Simulation summary

[PBE] AsMoP(110) slab (space group #36), d_slab = 12.4 Å: mean distance to the nearest neighbour = 2.377 Å, distance between the film's outermost nuclei = 11.73 Å, shortest distance between two atoms = 2.321 Å
[PBEsol] OZn, (110) surface slab, t ≈ 9 Å, outermost Zn atoms replaced with Mg: ionization energy = 4.32 eV
[PBEsol] Ag₃Pt(111) slab (space group #221), d_slab = 9.3 Å: surface energy = 1.21 J/m2
[PBEsol] C₆GeSi₅ (space group #157): static permittivity = 10.7
[PBEsol] FeCoNi (space group P3m1), (11-20) surface, 3.7 Å film: mean distance to the nearest neighbour = 2.329 Å, distance between the film's outermost nuclei = 2.372 Å, shortest distance between two atoms = 2.203 Å
[PBEsol] fcc Sr, substitutional La, 6.25% La doping (remark: doubtful): net spin moment of the cell = 1.01 μB
[PBEsol] C₅NbTa₂W₃ (space group #1): density of states within about 0.4 eV of the Fermi level = 0.387 states/eV per atom, energy of mixing from Nb3W3C5 and Ta3W3C5 in the Cm structure = -1.932 meV/atom
[PBE] GeSe₂Sn(112̄0) slab (space group #160), d_slab = 4.1 Å: theoretical band gap = 1.09 eV
[PBEsol] Al₅As₆Ga₂InP₂ (space group #6): density = 4.101 g/cm³, mean distance to the nearest neighbour = 2.426 Å, lattice constant a = 5.662 Å, lattice constant b = 4.011 Å, lattice constant c = 16.06 Å, β of the conventional cell = 90.08 °
[LDA] bcc Fe (space group Im-3m), (110) surface, 5.9 Å film: work function = 5.00 eV; vs expt.: work function 5.05 eV (bcc, single crystal, (110) face)
[optB88-vdW] Mo₃S₆Te₂W (space group #6): energy of formation = -0.82 eV/atom
[PBEsol] α-quartz SiO2 (space group P3221), (0001) surface, 9.1 Å film: surface energy = 2.37 J/m2; vs expt.: SiO2 (quartz, P3121): mean surface energy 0.78 J/m² (powder)
[PBE] In2PSb (space group P3m1), (11-20) surface, 6.6 Å film (remark: doubtful: it includes the strain energy of another functional's geometry): surface energy = 0.35 J/m2
[RPBE] body-centered cubic W(111) slab, d_slab = 10.1 Å: work function = 4.08 eV; vs expt.: work function 4.38 eV (single crystal, (111) face, from Richardson plot, thermionic emission)
[PBE] ScYAlN3 (space group P3m1), Pb substituting for Y, 1 in 4 (remark: doubtful: the moment doesn't fit the electron count, so bands are partly filled on this k-mesh): theoretical widest gap near the Fermi level = 0.289 eV, theoretical gap between filled and empty levels = 0.000 eV
[r²SCAN] HfTiVN3 (space group P3m1), neutral Hf vacancy, 24-atom cell, from the pure elements (remark: doubtful): defect formation energy = 1.85 eV